Within PBEsol on r2SCAN+rVV10 geometries, a free-standing (001) film of 6 cation layers cut from polar orthorhombic (Pca21) ZrO2 (polar axis c, 1×2 cell, with 2 × (OH⁻ added on the positive face and H⁺ added on the negative face), doped with 2 N for O and 1 O vacancy per 53 Å² cell, dopants in the outermost cation layer at the polarization's positive face) (remark: not checked against measurements; includes a lasting rearrangement of the host) is found to have a nitrogen incorporation energy with uptake of NH3 and release of H2O of 1.826 eV per N.